With r2SCAN+rVV10, we obtain for a surface O atom (bonded to H, and to C of the adsorbate; 1.3 Å above the adsorbate-free surface's top heavy atom) beside reacted CO (turned into CHO2 (with OH from the slab, on In and Zn)) on a-InGaZnO4 (6.9 OH/nm²) (areal coverage of 0.86 per square nanometer) (remark: one small patch, and a learned potential made the glass; the surface is metastable, as it has a lower form; other products may be lower) a bond length d(O-H) of 0.97 Å and an O–C(ads) bond length of 1.35 Å.